compound; symmetry; case; theory; atomic volume [Å³ per atom]
Nb5Pd; Cmmm, #65; biaxially strained by -1% in the (010) plane; HSE06; 17.1
Li3SbSe2Te2; Cmm2, #35; -; MACE-MPA-0 (machine-learned potential); 36.2